First-principles data

* beta-silicon nitride [#176], (Al_Si + Si_N) complex, charge +1, spin 1/2, on the N site with 3 Si at a mean 1.73 Å, about C1 symmetry, nucleus: N with 2 Si at 1.68 to 1.71 Å and 1 Al at 1.79 Å, 2.67 Å from the atom with the most spin: r2SCAN on HSE06 geometries (remark: this charge is never the stable one; the sign means little, as η is near 1) CQ(¹⁴N) -0.97 MHz
* cadmium(II) sulfide [#216], (111)[1-10] shear loading, all other σij = 0: r2SCAN length of the most stretched Cd–S bond at 0% shear strain 2.544 Å, length of the most stretched Cd–S bond at 1.4% shear strain 2.544 Å, length of the most stretched Cd–S bond at 3.5% shear strain 2.545 Å, length of the most stretched Cd–S bond at 7% shear strain 2.546 Å, length of the most stretched Cd–S bond at 10.5% shear strain 2.548 Å, length of the most stretched Cd–S bond at 14% shear strain 2.552 Å
* clean bixbyite In2O3(111) surface, Cl atom (in Cl3Hf; bonded to Hf) of reacted HfCl4 (split into Cl3Hf (on In and O) and Cl (on In)), surface coverage 0.56 nm⁻²: PBEsol ΔSCF on r2SCAN+rVV10 geometries (remark: not checked against measurements; other products may be lower) Cl 2p3/2 BE shift (reference: Cl attached to Hf in HfCl4 vapor) -2.43 eV
* gas-phase dissociative ionization e⁻ + PtF(acac) → Pt(acac) + F⁺ + 2 e⁻, acac: acetylacetonato: ωB97M-V//ωB97X-D3(BJ) (remark: not checked against measurements) thermodynamic threshold energy at 0 K 21.84 eV
* the reaction SiH4* → SiH3* + H* on Si-terminated tetragonal WSi2(112) precovered with 18.5 W per nm², 1.24 nm² cell: RPBE//rev-vdW-DF2 (remark: the surface itself rearranges; the layer rearranges into a higher form than its reference, and a lower one may exist; the layer is metastable; only an estimate, as no saddle converged; it binds differently on the clean surface) difference in gas-referenced transition-state energy between the covered and clean surfaces (covered − clean) -2.50 eV
* vapor-phase ligand metathesis of InF3 with TiCl4 giving InClF2 and TiCl3F: PW6B95-D3(BJ)//ωB97X-D3(BJ) (remark: not checked against measurements) ΔHr(T = 298 K) -83.2 kJ/mol
* B1 magnesia, (Al_Mg + Li_Mg) complex, most stable configuration of each charge state: HSE06 (remark: the supercell may bias an open shell's anisotropy; not checked against measurements) lowest (most negative or least positive) strain derivative of the formation energy among defect orientations, (001) biaxial tension, charge state +1, Fermi level at the valence band maximum 43 meV/%, upper bound over defect orientations of the formation energy change per unit tensile biaxial strain in the (001) plane, charge +1, Fermi level at VBM 62 meV/%, strain sensitivity of the defect formation energy under [110] uniaxial tensile stress, signed minimum over orientations (q = +1, Fermi level at VBM) 15 meV/%, max ∂E_form/∂ε for [110] uniaxial stress, tension positive, maximum taken over orientations, charge state q = +1, εF = VBM 33 meV/%
* amorphous indium-gallium oxide (1:2 In:Ga), O atom (neighbours Ga at 1.85 Å (which has 4 O), Ga at 1.87 Å (4 O), Ga at 2.01 Å (5 O); 1.96 Å from the defect) at an O vacancy with one H 3.4 Å away (charge +1; as H on metal; the missing O was bonded to 1 In and 3 Ga; the metals nearest to the vacant site are Ga at 1.8 Å, Ga at 2.0 Å, Ga at 2.2 Å, In at 2.7 Å and Ga at 3.3 Å): r2SCAN ΔSCF (remark: not checked against measurements; a learned potential made the glass; without the cell's charged background, about 0.2 eV higher per unit of positive charge) O 1s XPS binding energy shift vs. the mean over O atoms in the defect-free film 0.70 eV
* pseudomorphic Al0.25Ga0.75N on GaN(0001), Ga atom (bonded to 3 N at 1.96 to 2.00 Å; 1.9 Å from the defect's centre; 6.1 Å into the Al0.25Ga0.75N from the interface at the N face (000-1) of GaN) at an N vacancy (charge 0; spin moment 1 μB; 6.1 Å into the Al0.25Ga0.75N from the interface at the Ga face (0001) of GaN) in a stack: r2SCAN ΔSCF on HSE06 geometries (remark: atoms' shifts narrowly missed their lab check; one small model of the interface; the alloy is an ordered stand-in; the mean of any spin-split line; includes this model's interface dipole) Ga 2p binding energy shift referenced to the average in the interior of defect-free GaN -0.22 eV
* pre-reaction complex of the gas-phase protolysis Sc(NH2)Br2 + NH3 → Sc(NH2)2Br + HBr, singlet spin state: PW6B95-D3(BJ)//ωB97X-D3(BJ) (remark: not checked against measurements) ΔH(298 K) relative to separated reactants -130.9 kJ/mol
* 3C-silicon carbide [#216], point defect N_i, net magnetization 0 μB (q = +1), 1 μB (q = 0): r2SCAN (remark: the spin is unsure; a lower electronic state was found; such values missed their lab check) spectral width of the emission at T = 0 K (e⁻ capture, initial q = +1) 0.44 eV
* wurtzite beryllia [#186], (Ni_Be + V_Be) complex, in the lowest-energy configuration along its migration path: r2SCAN (remark: a rival form or path lies close; the supercell may bias an open shell's anisotropy; not checked against measurements) minimum eigenvalue of the elastic dipole tensor P(q = -2), electron chemical potential at the VBM (positive for a defect that expands the host) 9.5 eV, middle principal elastic dipole moment at charge -2, Fermi level at VBM (sign convention: positive expands the crystal) 14.1 eV, largest eigenvalue of the defect force-dipole tensor at charge -2, with the Fermi level at the valence band edge (positive when the defect expands the lattice) 25.7 eV
* Hf(NEtMe)4 adsorbed on a free monolayer of WS2, coverage 0.72 × 10¹⁴ cm⁻², molecular state: r2SCAN+rVV10 nearest nonbonded approach of adsorbate Hf to surface S 4.00 Å, largest Δr(Hf–N) upon adsorption 0.018 Å, largest Δr(C–N) upon adsorption 0.012 Å
* zinc-blende gallium(III) arsenide [#216], point defect Zn_i, 1 × 10²⁰ cm⁻³ defects in the +1 charge state, 1 unpaired electron each, excluding scattering by free carriers: PBEsol (partly with r2SCAN force constants) + T-matrix and Boltzmann transport (remark: the same calculation in r2SCAN missed its lab check on dopants that give free carriers; the defect's scattering is probably a little low; leaves out scattering by the defect's spin or reorientation; from a small supercell, whose images affect the defect strongly) average inverse relaxation time for phonon-defect scattering at 0.5 THz (force-constant change ΔK only) 0.022 ns⁻¹, average inverse relaxation time for phonon-defect scattering at 1 THz (force-constant change ΔK only) 0.44 ns⁻¹, average inverse relaxation time for phonon-defect scattering at 1.5 THz (force-constant change ΔK only) 9.0 ns⁻¹, average inverse relaxation time for phonon-defect scattering at 2 THz (force-constant change ΔK only) 33 ns⁻¹, average inverse relaxation time for phonon-defect scattering at 3 THz (force-constant change ΔK only) 36 ns⁻¹, average inverse relaxation time for phonon-defect scattering at 4 THz (force-constant change ΔK only) 88 ns⁻¹
* chlorinated (0001) surface of α-Al2O3 carrying 5.1 terminal (singly bonded) Cl and 5.1 bridging OH per nm², adsorbed product of the step O-H* + SiH2(NEt2)2 → O-SiH2(NEt2)* + HNEt2, surface coverage 0.73 nm⁻²: r2SCAN on r2SCAN+rVV10 geometries (remark: the product may have lower forms) ΔE_vac relative to the adsorbate-free surface -0.64 eV
* mono-H diamond(100)-(2×1), one H per dimer atom, etch step (*C)2(*CH)CH + H(g) → (*C)2CH2 + *CH• (H• breaking the C-C dimer bond), surface area of 1.01 nm² per cell: transition-state theory on ωB97M-V//r2SCAN+rVV10 (remark: r2SCAN+rVV10 missed its lab check on barriers; semilocal DFT tends to lower or remove radicals' barriers) log10 of the rate per vacant site in s⁻¹ for barrier crossing from the gas phase, 1 Torr and 25 °C -24.4, log10 of the rate per vacant site in s⁻¹ for barrier crossing from the gas phase, 1 Torr and 250 °C -11.6, log10 of the rate per vacant site in s⁻¹ for barrier crossing from the gas phase, 1 Torr and 600 °C -4.8